La2Ni2Ga in Cmmm, No. 65 by DFT-HSE06 (remark: doubtful: it includes the strain energy of another functional's geometry) → ΔEf -0.46 eV per atom